1. the reaction CHC* → CH* + C* on Ru(0001): harmonic transition-state theory on r2SCAN+rVV10//rev-vdW-DF2 (remark: the same calculation in rev-vdW-DF2 missed its lab check on barriers) log10 of the rate constant of the forward reaction in s⁻¹ at 200 °C 1.8, log10 of the rate constant of the forward reaction in s⁻¹ at 300 °C 3.7, log10 of the rate constant of the forward reaction in s⁻¹ at 400 °C 5.1, log10 of the backward rate constant in site⁻¹ s⁻¹ at 300 °C and unit coverages 0.0
2. the reaction CHCHCHCH(C)O* → CHCCHCH(C)O* + H* on Mo(111): harmonic transition-state theory on r2SCAN+rVV10//rev-vdW-DF2 (remark: the same calculation in rev-vdW-DF2 missed its lab check on barriers) log10 of the rate constant of the forward reaction in s⁻¹ at 200 °C 5.2, log10 of the rate constant of the forward reaction in s⁻¹ at 300 °C 6.6, log10 of the rate constant of the forward reaction in s⁻¹ at 400 °C 7.7, log10 of the backward rate constant in site⁻¹ s⁻¹ at 300 °C and unit coverages 5.0